Computed values

Task: estimate the DFT (LDA) result for Ir11TaNb4 (space group Ama2) (dopants on mutually distant sites).
Answer: density of states within about 0.4 eV of the Fermi level 0.525 states/eV per atom

Task: estimate the DFT-PBEsol result for the (100) surface of CdCs2GeTe4 (space group I-42m) (film thickness 13.5 Å).
Answer: calculated band gap 0.93 eV

Task: estimate the DFT (r2SCAN) result for Fe substituting for Ga (site 1 of 4) in In2Ga4As5Sb (space group Pm) (1 in 8) (remark: doubtful: the moment doesn't fit the electron count, so bands are partly filled on this k-mesh).
Answer: net spin moment of the cell 4.333 μB and largest spin moment on one atom 3.495 μB

Q: What does PBEsol+DMFT give for NiLaN (space group P4_2/mmc)?
A: The largest lasting moment of a d shell in the paramagnet is 0.016 μB and the largest instantaneous moment of a d shell is 0.874 μB.

Q: What does optPBE-vdW give for Ag8Sb (space group I4/mmm)?
A: The density of states within about 0.2 eV of the Fermi level is 0.272 states/eV per atom.

Q: What does DFT (r2SCAN) give for an Ag atom occupying an Y lattice site (Ag_Y) in YB4 (space group P4/mbm) (1 out of 8)?
A: The substitution energy is 4.88 eV.

Q: What does DFT (r2SCAN) give for a neutral Ca vacancy in SrCaGa4 (space group F-43m) (48-atom cell)?
A: The mean outward shift of the defect site's first shell of neighbours is 0.018 Å and the largest shift of a host atom is 0.297 Å.

Q: What does hybrid DFT (HSE06) give for a neutral Al vacancy (V_Al) in Al2Ga3Sr3 (space group P2_1/m) (32-atom supercell, referenced to the pure elements) (remark: doubtful: it includes the strain energy of another functional's geometry)?
A: The defect formation energy is 1.61 eV.